Formula, Symmetry, Case, Theory, Remark, Conduction band minimum below the vacuum level [eV]
BiInSe2Te, R3m, "two-dimensional (2D) nanosheet, layer count 3", HSE06, doubtful, 5.0
Cs2HgO2, I4/mmm, "(110) surface, 12.8 Å film", LDA, -, 1.9